First-principles data

Crystal  Symmetry  Case  Functional  Result
cubic NiPS  P213, No. 198  substitutional Se on the S site (SeS), substitution level 1/8  DFT-PBE  density of states within about 0.4 eV of the Fermi level 0.517 states/eV per atom
Pb4S2SeTe  R3m  neutral Pb vacancy (next to 6 S), 32-atom cell  DFT-PBE  mean outward shift of the defect site's first shell of neighbours 0.195 Å; largest shift of a host atom 0.278 Å
orthorhombic Si2GeO6  C222, No. 21  -  DFT-r2SCAN  density 2.856 g/cm³; mean distance to the nearest neighbour 1.623 Å; lattice constant a 5.119 Å; lattice constant b 9.025 Å; lattice constant c 5.658 Å; mean distance from Si to its 4 nearest neighbours 1.610 Å
C54 titanium digermanide(010) slab  Fddd, No. 70  6.4 Å slab  DFT-PBE  surface energy 1.2 J/m²